1. amorphous SiO2 film surface with an areal OH density of 4.1/nm², reaction [C4H12NSi]* + Ru(cymene)(chd) → [C4H12NSi]Ru(cymene)* + chd (Ru(cymene)(chd) = (1,3-cyclohexadiene)(p-cymene)ruthenium) at a full inhibitor layer of bis(dimethylamino)dimethylsilane (bound by SiMe2(NMe2)2 + H* → SiC4H12N* + C2H7N; 2.1 per nm²), less one molecule per cell,, 10 Pa gas pressure, 1.45 nm² cell: transition-state theory on rev-vdW-DF2//r²SCAN+rVV10 (remark: not checked against measurements; from a constrained structure, not a true saddle; one patch of a glass that a learned potential made; other bonds change too; the reference layer relaxed to a lower form; the separated products may be too high; the slab has a lower form; the true top may be higher; with estimated vibrations) log10 of net reaction events per site per second at 150 °C, disregarding competing reactions -25.7, log10 of net reaction events per site per second at 250 °C, disregarding competing reactions -21.4, log10 of net reaction events per site per second at 350 °C, disregarding competing reactions -18.5
2. amorphous Si3N4 with surface densities of 4.3 NH2 and 4.3 NH per nm², reaction N-H* + Ru(dmpd)2 → N-Ru(dmpd)* + Hdmpd (Ru(dmpd)2 = bis(2,4-dimethylpentadienyl)ruthenium), 10 Pa gas pressure, 1.16 nm² cell: transition-state theory on r²SCAN+rVV10 (remark: this method missed its lab check on sticking probabilities; its edge-sharing tetrahedra may be unusually reactive; one patch of a glass that a learned potential made; the slab has a lower form) log10 of net reaction events per site per second at 150 °C, disregarding competing reactions -9.2, log10 of net reaction events per site per second at 250 °C, disregarding competing reactions -6.3, log10 of net reaction events per site per second at 350 °C, disregarding competing reactions -4.6, log10 of net reaction events per site per second at 450 °C, disregarding competing reactions -4.0
3. bare TiN(100) slab, reaction C4H12NSi* + H2O → C4H13NOSi + H* at a full inhibitor layer of bis(dimethylamino)dimethylsilane (bound by SiMe2(NMe2)2 → SiC4H12N* + C2H6N*; 1.1 per nm²), 10 Pa gas pressure, 1.78 nm² cell: transition-state theory on rev-vdW-DF2//r²SCAN+rVV10 (remark: r2SCAN+rVV10 missed its lab check on layers' densities and losses; from a constrained structure, not a true saddle; its electronic state is in doubt; with estimated vibrations) log10 of net reaction events per site per second at 150 °C, disregarding competing reactions -18.2, log10 of net reaction events per site per second at 250 °C, disregarding competing reactions -14.1, log10 of net reaction events per site per second at 350 °C, disregarding competing reactions -11.3, log10 of net reaction events per site per second at 450 °C, disregarding competing reactions -9.2
4. bare copper(111), reaction Ru(EtCp)2 → Ru(EtCp)* + EtCp* (Ru(EtCp)2 = bis(ethylcyclopentadienyl)ruthenium), 10 Pa gas pressure, 0.88 nm² cell: transition-state theory on rev-vdW-DF2//r²SCAN+rVV10 (remark: this method missed its lab check on sticking probabilities; crowded by its periodic images; from a constrained structure, not a true saddle; the product can fall back, so it assumes a further step that takes 1 s; with estimated vibrations) log10 of net reaction events per site per second at 150 °C, disregarding competing reactions -10.2, log10 of net reaction events per site per second at 250 °C, disregarding competing reactions -10.7, log10 of net reaction events per site per second at 350 °C, disregarding competing reactions -11.0, log10 of net reaction events per site per second at 450 °C, disregarding competing reactions -11.2
5. Si(100)-(2×1) with Cl-Si-Si-Cl surface dimers (one Cl per dimer atom), reaction Si2H6 → SiH2(SiH3)* + H* (opening one of the surface's Si-Si bonds), 10 Pa gas pressure, 1.18 nm² cell: transition-state theory on ωB97M-V//r²SCAN+rVV10 (remark: r2SCAN+rVV10 missed its lab check on sticking probabilities; a higher saddle may lie on the way; a lower, reacted state exists; the product can fall back, so it assumes a further step that takes 1 s; with estimated vibrations) log10 of net reaction events per site per second at 150 °C, disregarding competing reactions -24.4, log10 of net reaction events per site per second at 250 °C, disregarding competing reactions -19.7, log10 of net reaction events per site per second at 350 °C, disregarding competing reactions -17.0, log10 of net reaction events per site per second at 450 °C, disregarding competing reactions -16.3
6. bare cobalt(0001), reaction Hf(NMe2)4 → Hf(NMe2)3* + NMe2* (Hf(NMe2)4 = tetrakis(dimethylamido)hafnium) at a full inhibitor layer of butanethiol (bound by BuSH → C4H9S* + ½ H2; 6.1 per nm²), 10 Pa gas pressure, 1.47 nm² cell: transition-state theory on optB88-vdW//r²SCAN+rVV10 (remark: not checked against measurements; a structure isn't fully relaxed; a surface atom is drawn up, over an unknown barrier; an inhibitor lifts off the surface, over an unknown barrier; from a constrained structure, not a true saddle; includes a rearrangement of the surface; the final products' energy is unknown; the inhibitors move aside, over an unknown barrier; with estimated vibrations) log10 of net reaction events per site per second at 150 °C, disregarding competing reactions -50.3, log10 of net reaction events per site per second at 250 °C, disregarding competing reactions -41.7, log10 of net reaction events per site per second at 350 °C, disregarding competing reactions -35.9
7. amorphous HfO2 film surface with an areal OH density of 6.7/nm², reaction Hf(NMe2)4 → HfC8H24N4(H)* (in which the surface's O-H bond parts, with what it took from the surface in brackets; Hf(NMe2)4 = tetrakis(dimethylamido)hafnium) at a full inhibitor layer of (diethylamino)trimethylsilane (bound by SiMe3(NEt2) + H* → SiC3H9* + C4H11N; 2.5 per nm²), 10 Pa gas pressure, 1.19 nm² cell: transition-state theory on optB88-vdW//r²SCAN+rVV10 (remark: not checked against measurements; a product has no bond to the surface, and might desorb; one patch of a glass that a learned potential made; the product can fall back, so it assumes a further step that takes 1 s; with estimated vibrations) log10 of net reaction events per site per second at 150 °C, disregarding competing reactions -10.2, log10 of net reaction events per site per second at 250 °C, disregarding competing reactions -12.2, log10 of net reaction events per site per second at 350 °C, disregarding competing reactions -13.6
8. amorphous Al2O3 film surface with an areal OH density of 7.2/nm², reaction O-H* + Mo(PhEt)2 → O-Mo(PhEt)(PhEt·H)* (Mo(PhEt)2 = bis(ethylbenzene)molybdenum) at a full inhibitor layer of ethanol (bound by EtOH + OH* → C2H5O* + H2O; 5.4 per nm²), 10 Pa gas pressure, 1.11 nm² cell: transition-state theory on optB88-vdW//r²SCAN+rVV10 (remark: not checked against measurements; a spectator ligand has slipped on or left its metal; crowded by its periodic images; from a constrained structure, not a true saddle; one patch of a glass that a learned potential made; the product can fall back, so it assumes a further step that takes 1 s; the slab has a lower form; with estimated vibrations) log10 of net reaction events per site per second at 150 °C, disregarding competing reactions -43.8, log10 of net reaction events per site per second at 250 °C, disregarding competing reactions -38.5, log10 of net reaction events per site per second at 350 °C, disregarding competing reactions -34.9
9. bare ruthenium(0001), reaction [C6H17NSi2]H* + Hf(NMe2)4 → [C6H17NSi2]Hf(NMe2)3* + HNMe2 (Hf(NMe2)4 = tetrakis(dimethylamido)hafnium) at a full inhibitor layer of hexamethyldisilazane (bound by SiMe3(NHSiMe3) → Si2C6H18N* + ½ H2; 1.9 per nm²), 10 Pa gas pressure, 1.57 nm² cell: transition-state theory on r²SCAN+rVV10 (remark: not checked against measurements; other bonds change too; with estimated vibrations) log10 of net reaction events per site per second at 150 °C, disregarding competing reactions -1.2, log10 of net reaction events per site per second at 250 °C, disregarding competing reactions -2.2, log10 of net reaction events per site per second at 350 °C, disregarding competing reactions -2.9
10. bare molybdenum(110), reaction MoO2Br2 → MoO2Br* + Br* at a full inhibitor layer of bis(dimethylamino)dimethylsilane (bound by SiMe2(NMe2)2 → SiC6H17N2* + ½ H2; 2.0 per nm²), less one molecule per cell,, 10 Pa gas pressure, 1.54 nm² cell: transition-state theory on optB88-vdW//r²SCAN+rVV10 (remark: not checked against measurements; an unconfirmed saddle; other bonds change too; the product can fall back, so it assumes a further step that takes 1 s; with estimated vibrations) log10 of net reaction events per site per second at 250 °C, disregarding competing reactions 1.1, log10 of net reaction events per site per second at 400 °C, disregarding competing reactions 0.8, log10 of net reaction events per site per second at 550 °C, disregarding competing reactions 0.7
11. H-terminated Si0.5Ge0.5(100)-(2×1) (one H per dimer atom), reaction PCl3 → PCl2* + Cl* (opening one of the surface's Si-Ge bonds), 10 Pa gas pressure, 1.22 nm² cell: transition-state theory on optB88-vdW//r²SCAN+rVV10 (remark: r2SCAN+rVV10 missed its lab check on sticking probabilities; a lower path may exist; one random arrangement of the alloy; with estimated vibrations) log10 of net reaction events per site per second at 150 °C, disregarding competing reactions -11.6, log10 of net reaction events per site per second at 250 °C, disregarding competing reactions -9.4, log10 of net reaction events per site per second at 350 °C, disregarding competing reactions -7.9, log10 of net reaction events per site per second at 450 °C, disregarding competing reactions -6.9
12. bare tungsten(110), reaction HfCp(NMe2)3 → C11H22HfN3* + H* (by C-H scission; HfCp(NMe2)3 = (cyclopentadienyl)tris(dimethylamido)hafnium) at a full inhibitor layer of (dimethylamino)trimethylsilane (bound by SiMe3(NMe2) → SiC5H14N* + ½ H2; 2.0 per nm²), less one molecule per cell,, 10 Pa gas pressure, 1.48 nm² cell: transition-state theory on r²SCAN+rVV10 (remark: not checked against measurements; an unconfirmed saddle; with estimated vibrations) log10 of net reaction events per site per second at 150 °C, disregarding competing reactions 3.9, log10 of net reaction events per site per second at 250 °C, disregarding competing reactions 4.1, log10 of net reaction events per site per second at 350 °C, disregarding competing reactions 4.0
13. bare platinum(111), reaction HfCp2Cl2 → C10H9Cl2Hf* + H* (by C-H scission; HfCp2Cl2 = dichlorobis(cyclopentadienyl)hafnium), 10 Pa gas pressure, 1.07 nm² cell: transition-state theory on optB88-vdW//r²SCAN+rVV10 (remark: r2SCAN+rVV10 missed its lab check on sticking probabilities; a lower path may exist; a lower, reacted state exists; assumes that the H is carried off; its electronic state is in doubt; with estimated vibrations) log10 of net reaction events per site per second at 150 °C, disregarding competing reactions 4.1, log10 of net reaction events per site per second at 250 °C, disregarding competing reactions 4.1, log10 of net reaction events per site per second at 350 °C, disregarding competing reactions 3.9, log10 of net reaction events per site per second at 450 °C, disregarding competing reactions 3.5
14. amorphous Ta2O5 film surface with an areal OH density of 4.7/nm², reaction O-H* + Ru(EtCp)2 → O-Ru(EtCp)* + EtCpH (Ru(EtCp)2 = bis(ethylcyclopentadienyl)ruthenium), 10 Pa gas pressure, 1.27 nm² cell: transition-state theory on ωB97M-V//r²SCAN+rVV10 (remark: r2SCAN+rVV10 missed its lab check on sticking probabilities; one patch of a glass that a learned potential made; the slab has a lower form) log10 of net reaction events per site per second at 150 °C, disregarding competing reactions -9.9, log10 of net reaction events per site per second at 250 °C, disregarding competing reactions -5.6, log10 of net reaction events per site per second at 350 °C, disregarding competing reactions -4.8, log10 of net reaction events per site per second at 450 °C, disregarding competing reactions -4.5